First-principles data

| formula | space group | system | theory | mean distance to the nearest neighbour [Å] | mean distance from the Nb site to its 6 nearest neighbours [Å] |
|---|---|---|---|---|---|
| TiNb2Al2 | P4/mbm | on the lattice of TiMo2Al2 | r2SCAN meta-GGA | 2.521 | 2.625 |